First-principles data

Calculations on SbPS4 [C2221] with r²SCAN+rVV10 shifted to the HSE06 gap yield an onset of direct absorption at 1 per μm of 2.80 eV, a theoretical onset above band gap of 0.18 eV, an onset of direct absorption at 10 per μm of 3.17 eV, a direct absorption at 589 nm of 0.00 per μm and an efficiency of an ideal solar cell 0.5 μm thick by direct absorption of 6.5 %.
Calculations on Na2LiF3 [No. 71] with r²SCAN shifted to the HSE06 gap yield an onset of direct absorption at 1 per μm of 9.16 eV, a theoretical onset above band gap of 0.03 eV, an onset of direct absorption at 10 per μm of 9.54 eV, a direct absorption at 589 nm of 0.00 per μm and an efficiency of an ideal solar cell 0.5 μm thick by direct absorption of 0.0 %.
Calculations on SnP2O6F2 [No. 147] with r²SCAN+rVV10 shifted to the HSE06 gap yield an onset of direct absorption at 1 per μm of 7.30 eV, a theoretical onset above band gap of 0.66 eV, an onset of direct absorption at 10 per μm of 7.67 eV, a direct absorption at 589 nm of 0.00 per μm and an efficiency of an ideal solar cell 0.5 μm thick by direct absorption of 0.0 %.
Calculations on C20H14F4O4 [No. 2] with r²SCAN+rVV10 shifted to the HSE06 gap yield an onset of direct absorption at 1 per μm of 3.54 eV, a theoretical onset above band gap of 0.12 eV, an onset of direct absorption at 10 per μm of 3.62 eV, a direct absorption at 589 nm of 0.00 per μm and an efficiency of an ideal solar cell 0.5 μm thick by direct absorption of 1.2 %.
With r²SCAN shifted to the HSE06 gap with spin–orbit coupling, we obtain for BiScGeO5 [No. 15] an onset of direct absorption at 1 per μm of 3.66 eV, a theoretical onset above band gap of 0.26 eV, an onset of direct absorption at 10 per μm of 3.98 eV, a direct absorption at 589 nm of 0.00 per μm and an efficiency of an ideal solar cell 0.5 μm thick by direct absorption of 0.8 %.
With r²SCAN shifted to the HSE06 gap, we obtain for Y2O3 [No. 167] an onset of direct absorption at 1 per μm of 6.21 eV, a theoretical onset above band gap of 0.16 eV, an onset of direct absorption at 10 per μm of 6.46 eV, a direct absorption at 589 nm of 0.00 per μm and an efficiency of an ideal solar cell 0.5 μm thick by direct absorption of 0.0 %.
With r²SCAN+U shifted to the HSE06 gap, we obtain for Li2MnF5 [No. 15] an onset of direct absorption at 1 per μm of 4.23 eV, a theoretical onset above band gap of 0.01 eV, an onset of direct absorption at 10 per μm of 6.88 eV, a direct absorption at 589 nm of 0.00 per μm and an efficiency of an ideal solar cell 0.5 μm thick by direct absorption of 0.0 %.
With r²SCAN+rVV10 shifted to the HSE06 gap, we obtain for (CH3NH3)2AgInBr6 [P-3] an onset of direct absorption at 1 per μm of 4.39 eV, a theoretical onset above band gap of 0.96 eV, an onset of direct absorption at 10 per μm of 4.96 eV, a direct absorption at 589 nm of 0.00 per μm and an efficiency of an ideal solar cell 0.5 μm thick by direct absorption of 0.4 %.
With r²SCAN+rVV10 shifted to the HSE06 gap, we obtain for Sr4SnS5 [No. 79] an onset of direct absorption at 1 per μm of 2.86 eV, a theoretical onset above band gap of 0.29 eV, an onset of direct absorption at 10 per μm of 2.86 eV, a direct absorption at 589 nm of 0.00 per μm and an efficiency of an ideal solar cell 0.5 μm thick by direct absorption of 5.5 %.
With r²SCAN+rVV10 shifted to the HSE06 gap, we obtain for BaSrGeS4 [P21/m] an onset of direct absorption at 1 per μm of 3.65 eV, a theoretical onset above band gap of 0.11 eV, an onset of direct absorption at 10 per μm of 4.46 eV, a direct absorption at 589 nm of 0.00 per μm and an efficiency of an ideal solar cell 0.5 μm thick by direct absorption of 0.6 %.
With r²SCAN shifted to the HSE06 gap, we obtain for SrBiF5 [No. 57] an onset of direct absorption at 1 per μm of 7.02 eV, a theoretical onset above band gap of 0.14 eV, an onset of direct absorption at 10 per μm of 7.22 eV, a direct absorption at 589 nm of 0.00 per μm and an efficiency of an ideal solar cell 0.5 μm thick by direct absorption of 0.0 %.
With r²SCAN+rVV10 shifted to the HSE06 gap, we obtain for K2LiSrCl5 [Cmc21] an onset of direct absorption at 1 per μm of 6.77 eV, a theoretical onset above band gap of 0.23 eV, an onset of direct absorption at 10 per μm of 7.53 eV, a direct absorption at 589 nm of 0.00 per μm and an efficiency of an ideal solar cell 0.5 μm thick by direct absorption of 0.0 %.
Calculations on HoScS3 [No. 62] with r²SCAN shifted to the HSE06 gap (remark: 4f levels left out) yield an onset of direct absorption at 1 per μm of 3.10 eV, a theoretical onset above band gap of 0.38 eV, an onset of direct absorption at 10 per μm of 3.33 eV, a direct absorption at 589 nm of 0.00 per μm and an efficiency of an ideal solar cell 0.5 μm thick by direct absorption of 3.5 %.
Calculations on Li2GeO3 [No. 36] with r²SCAN shifted to the HSE06 gap yield an onset of direct absorption at 1 per μm of 5.75 eV, a theoretical onset above band gap of 0.08 eV, an onset of direct absorption at 10 per μm of 6.27 eV, a direct absorption at 589 nm of 0.00 per μm and an efficiency of an ideal solar cell 0.5 μm thick by direct absorption of 0.0 %.
Calculations on Ba4Lu6O13 [No. 45] with r²SCAN shifted to the HSE06 gap yield an onset of direct absorption at 1 per μm of 4.76 eV, a theoretical onset above band gap of 0.97 eV, an onset of direct absorption at 10 per μm of 6.02 eV, a direct absorption at 589 nm of 0.00 per μm and an efficiency of an ideal solar cell 0.5 μm thick by direct absorption of 0.0 %.
Calculations on Hf3O3N2 [No. 36] with r²SCAN shifted to the HSE06 gap yield an onset of direct absorption at 1 per μm of 4.68 eV, a theoretical onset above band gap of 0.09 eV, an onset of direct absorption at 10 per μm of 4.97 eV, a direct absorption at 589 nm of 0.00 per μm and an efficiency of an ideal solar cell 0.5 μm thick by direct absorption of 0.0 %.
Calculations on Ni2ScSbO6 [R3] with r²SCAN+U shifted to the HSE06 gap yield an onset of direct absorption at 1 per μm of 4.84 eV, a theoretical onset above band gap of 0.38 eV, an onset of direct absorption at 10 per μm of 5.16 eV, a direct absorption at 589 nm of 0.00 per μm and an efficiency of an ideal solar cell 0.5 μm thick by direct absorption of 0.0 %.
With r²SCAN+rVV10 shifted to the HSE06 gap, we obtain for C11H17ClO3Pd [P-1] an onset of direct absorption at 1 per μm of 3.82 eV, a theoretical onset above band gap of 0.20 eV, an onset of direct absorption at 10 per μm of 4.37 eV, a direct absorption at 589 nm of 0.00 per μm and an efficiency of an ideal solar cell 0.5 μm thick by direct absorption of 0.4 %.
With r²SCAN shifted to the HSE06 gap, we obtain for SrMgF4 [No. 36] an onset of direct absorption at 1 per μm of 9.21 eV, a theoretical onset above band gap of 0.09 eV, an onset of direct absorption at 10 per μm of 9.85 eV, a direct absorption at 589 nm of 0.00 per μm and an efficiency of an ideal solar cell 0.5 μm thick by direct absorption of 0.0 %.
Calculations on C8HF7N2 [No. 145] with r²SCAN+rVV10 shifted to the HSE06 gap yield an onset of direct absorption at 1 per μm of 4.23 eV, a theoretical onset above band gap of 0.00 eV, an onset of direct absorption at 10 per μm of 4.23 eV, a direct absorption at 589 nm of 0.00 per μm and an efficiency of an ideal solar cell 0.5 μm thick by direct absorption of 0.0 %.
Calculations on C21H13CdNO4 [No. 2] with r²SCAN+rVV10 shifted to the HSE06 gap yield an onset of direct absorption at 1 per μm of 3.59 eV, a theoretical onset above band gap of 0.04 eV, an onset of direct absorption at 10 per μm of 3.67 eV, a direct absorption at 589 nm of 0.00 per μm and an efficiency of an ideal solar cell 0.5 μm thick by direct absorption of 0.9 %.
With r²SCAN+rVV10 shifted to the HSE06 gap, we obtain for C6H7BrO3 [No. 19] an onset of direct absorption at 1 per μm of 5.53 eV, a theoretical onset above band gap of 0.17 eV, an onset of direct absorption at 10 per μm of 5.62 eV, a direct absorption at 589 nm of 0.00 per μm and an efficiency of an ideal solar cell 0.5 μm thick by direct absorption of 0.0 %.
Calculations on Ba2Be2HfO6 [No. 166] with r²SCAN shifted to the HSE06 gap yield an onset of direct absorption at 1 per μm of 6.69 eV, a theoretical onset above band gap of 0.37 eV, an onset of direct absorption at 10 per μm of 7.07 eV, a direct absorption at 589 nm of 0.00 per μm and an efficiency of an ideal solar cell 0.5 μm thick by direct absorption of 0.0 %.
With r²SCAN shifted to the HSE06 gap, we obtain for BaNb2O6 [No. 12] an onset of direct absorption at 1 per μm of 5.46 eV, a theoretical onset above band gap of 0.46 eV, an onset of direct absorption at 10 per μm of 5.91 eV, a direct absorption at 589 nm of 0.00 per μm and an efficiency of an ideal solar cell 0.5 μm thick by direct absorption of 0.0 %.
With r²SCAN+rVV10 shifted to the HSE06 gap, we obtain for C6H4Br2S3 [No. 14] an onset of direct absorption at 1 per μm of 3.87 eV, a theoretical onset above band gap of 0.06 eV, an onset of direct absorption at 10 per μm of 3.93 eV, a direct absorption at 589 nm of 0.00 per μm and an efficiency of an ideal solar cell 0.5 μm thick by direct absorption of 0.1 %.
With r²SCAN shifted to the HSE06 gap, we obtain for CuF3 [R-3c] an onset of direct absorption at 1 per μm of 3.83 eV, a theoretical onset above band gap of 0.10 eV, an onset of direct absorption at 10 per μm of 3.86 eV, a direct absorption at 589 nm of 0.00 per μm and an efficiency of an ideal solar cell 0.5 μm thick by direct absorption of 0.2 %.
Calculations on CsGdMgS3 [Cmcm] with r²SCAN+rVV10 shifted to the HSE06 gap yield an onset of direct absorption at 1 per μm of 3.93 eV, a theoretical onset above band gap of 0.10 eV, an onset of direct absorption at 10 per μm of 4.08 eV, a direct absorption at 589 nm of 0.00 per μm and an efficiency of an ideal solar cell 0.5 μm thick by direct absorption of 0.1 %.
With r²SCAN shifted to the HSE06 gap, we obtain for UO2(H3PO2)(H2PO2)2 [No. 19] an onset of direct absorption at 1 per μm of 4.53 eV, a theoretical onset above band gap of 0.05 eV, an onset of direct absorption at 10 per μm of 4.88 eV, a direct absorption at 589 nm of 0.00 per μm and an efficiency of an ideal solar cell 0.5 μm thick by direct absorption of 0.0 %.
With r²SCAN+U shifted to the HSE06 gap, we obtain for Mn(AsF6)2 [No. 122] an onset of direct absorption at 1 per μm of 6.49 eV, a theoretical onset above band gap of 0.54 eV, an onset of direct absorption at 10 per μm of 6.97 eV, a direct absorption at 589 nm of 0.00 per μm and an efficiency of an ideal solar cell 0.5 μm thick by direct absorption of 0.0 %.
Calculations on Rb2TcBr2Cl4 [I4/mmm] with r²SCAN+rVV10 shifted to the HSE06 gap yield an onset of direct absorption at 1 per μm of 3.23 eV, a theoretical onset above band gap of 0.14 eV, an onset of direct absorption at 10 per μm of 3.26 eV, a direct absorption at 589 nm of 0.00 per μm and an efficiency of an ideal solar cell 0.5 μm thick by direct absorption of 2.4 %.
With r²SCAN+U+rVV10 shifted to the HSE06 gap, we obtain for NaMnI3 [No. 11] an onset of direct absorption at 1 per μm of 4.06 eV, a theoretical onset above band gap of 0.41 eV, an onset of direct absorption at 10 per μm of 4.43 eV, a direct absorption at 589 nm of 0.00 per μm and an efficiency of an ideal solar cell 0.5 μm thick by direct absorption of 0.1 %.
Calculations on Ba2Cu3F10 [C2/m] with r²SCAN shifted to the HSE06 gap yield an onset of direct absorption at 1 per μm of 3.69 eV, a theoretical onset above band gap of 0.14 eV, an onset of direct absorption at 10 per μm of 3.74 eV, a direct absorption at 589 nm of 0.00 per μm and an efficiency of an ideal solar cell 0.5 μm thick by direct absorption of 0.6 %.